[r2SCAN+SOC] Ta2Sn3S2Se8 in P3m1, S-site Br (Br_S) (next to 3 Ta), 1 in 6: average DOS within approximately ±0.4 eV of the Fermi level = 0.287 states/eV per atom
[MGGAC] Au4Ag7Sb in C2/m: average DOS within approximately ±0.4 eV of the Fermi level = 0.248 states/eV per atom
[SG4] YRuIn3 in Pm-3m, neutral In interstitial, 30-atom cell: average DOS within approximately ±0.4 eV of the Fermi level = 0.399 states/eV per atom
[BEEF-vdW] Ca3YAu4 in Im-3m, neutral Au-on-Ca antisite (Au_Ca), 32-atom cell: average DOS within approximately ±0.4 eV of the Fermi level = 0.635 states/eV per atom
[DFT-r2SCAN] HfZr3Ta2N6 in Cm, neutral Zr-on-Ta antisite (Zr_Ta) (site 2 of 2), 36-atom cell: average DOS within approximately ±0.4 eV of the Fermi level = 0.317 states/eV per atom
[HSE03] Ta2WSe2Te4 in P3m1, neutral Ta vacancy (site 2 of 2), 36-atom cell (remark: doubtful: the cells may differ in a second way, such as a distortion that only some of them made, so their differences needn't come from the stated change): average DOS within approximately ±0.4 eV of the Fermi level = 0.333 states/eV per atom
[DFT-HSE06] Sr2Ca3IrPd in P-1: average DOS within approximately ±0.4 eV of the Fermi level = 0.396 states/eV per atom
[HSE12s] RhCuZn6 in Pmm2, neutral Rh vacancy defect (Vac_Rh), 32-atom cell: average DOS within approximately ±0.4 eV of the Fermi level = 0.250 states/eV per atom
[DFT-r2SCAN] TiV2NbO8 in Pm, O-site S (S_O) (site 4 of 8), 1 in 16: average DOS within approximately ±0.4 eV of the Fermi level = 0.212 states/eV per atom, degree of spin polarisation around E_F = 39.05 %, total magnetization of the cell = 5.955 μ_B, maximum local spin moment = 1.239 μ_B
[rMS-RPBEl] CrWCN in P3m1: average DOS within approximately ±0.4 eV of the Fermi level = 0.526 states/eV per atom
[DFT-PBEsol] Ta3Nb5P8 in Cm, Bi substituting for P (site 4 of 8), 1 in 16: average DOS within approximately ±0.4 eV of the Fermi level = 0.240 states/eV per atom
[r2SCAN+D3(BJ)-ATM] Ta4WRu3 in I4/mmm, Ta-site Nb (Nb_Ta), 1 in 16: average DOS within approximately ±0.4 eV of the Fermi level = 0.808 states/eV per atom
[r2SCAN+rVV10] CoPtNiAl3 in P4/mmm, Ni-site Li (Li_Ni), 1 in 8: average DOS within approximately ±0.4 eV of the Fermi level = 0.398 states/eV per atom
[r2SCAN+SOC] Zr6C5O in C2/m: average DOS within approximately ±0.4 eV of the Fermi level = 0.218 states/eV per atom
[DFT-HSE06] Ca5InSi2 in Fmmm, neutral In vacancy, 32-atom cell: average DOS within approximately ±0.4 eV of the Fermi level = 0.401 states/eV per atom
[AM05] Zr3NbSi4C8 in Pm, C-site P (P_C) (site 1 of 8), 1 in 16: average DOS within approximately ±0.4 eV of the Fermi level = 0.279 states/eV per atom
[DFT-r2SCAN] NbPtCu in P-6m2, neutral Pt vacancy defect (Vac_Pt), 36-atom cell: average DOS within approximately ±0.4 eV of the Fermi level = 0.525 states/eV per atom
[DFT-HSE06] TiIrGe in P63/mmc: average DOS within approximately ±0.4 eV of the Fermi level = 0.444 states/eV per atom
[WC] Nb3MoAl2C2 in P3m1, Cr substituting for Nb (site 1 of 3), 1 in 12: average DOS within approximately ±0.4 eV of the Fermi level = 0.447 states/eV per atom
[DFT-PBEsol] Sr2CaPd3Sb4 in C222, Pd-site Li (Li_Pd) (8-fold site), 1 in 9: average DOS within approximately ±0.4 eV of the Fermi level = 0.420 states/eV per atom
[DFT-PBEsol] CaNb2Ir2 in I4/mmm, Ir-site Pd (Pd_Ir), 1 in 10: average DOS within approximately ±0.4 eV of the Fermi level = 0.569 states/eV per atom
[DFT-HSE06] ScPd in Pm-3m: average DOS within approximately ±0.4 eV of the Fermi level = 0.478 states/eV per atom
[DFT-PBEsol] Mg3ZrTa2Zn3Sn3 in P-1: average DOS within approximately ±0.4 eV of the Fermi level = 0.530 states/eV per atom, G_Hill = 52.16 GPa, aggregate Young's modulus Y (VRH) = 132.6 GPa, highest Γ-point phonon frequency of the simulation cell = 319.9 1/cm, mixing enthalpy with respect to Pmmm MgZrZnSn and Pmmm MgTaZnSn = -0.804 meV atom⁻¹, ν_VRH = 0.271
[DFT-HSE06] AuAg12Sn3 in Amm2, neutral Ag vacancy (site 6 of 7), 32-atom cell: average DOS within approximately ±0.4 eV of the Fermi level = 0.257 states/eV per atom
[v2-sregTM] YCuAs2 in C2/m, neutral O in an interstitial position (O_i), 32-atom cell: average DOS within approximately ±0.4 eV of the Fermi level = 0.159 states/eV per atom
[r2SCAN+SOC] beta-ZrSi, Zr-site Hf (Hf_Zr), 1 in 12: average DOS within approximately ±0.4 eV of the Fermi level = 0.316 states/eV per atom
[AM05] CaNi4Sn2 in I4/mcm, Sn-site Ga (Ga_Sn), 1 in 8: average DOS within approximately ±0.4 eV of the Fermi level = 0.731 states/eV per atom
[DFT-PBEsol] RuPt2CuAl2 in P-4m2, neutral Ru vacancy, 24-atom cell: average DOS within approximately ±0.4 eV of the Fermi level = 0.715 states/eV per atom
[DFT-r2SCAN] Ca2Zn3Ga4Al in P-4m2, neutral Zn-on-Ga antisite (site 2 of 3), 40-atom cell: average DOS within approximately ±0.4 eV of the Fermi level = 0.269 states/eV per atom
[DFT-HSE06] CaPd2Sn in Pmmn: average DOS within approximately ±0.4 eV of the Fermi level = 0.341 states/eV per atom
[HSE12] PtPd6Cu in P4/mmm, neutral Cu-on-Pt antisite, 32-atom cell: average DOS within approximately ±0.4 eV of the Fermi level = 0.728 states/eV per atom
[DFT-r2SCAN] CsRbHgF6 in P3m1: average DOS within approximately ±0.4 eV of the Fermi level = 0.602 states/eV per atom